formula, space group, theory, remark, heat of formation [eV atom⁻¹]
AlIn₂PAs₂, Imm2, r2SCAN+D3(BJ)-ATM+SOC, doubtful: it includes the strain energy of another functional's geometry, -0.4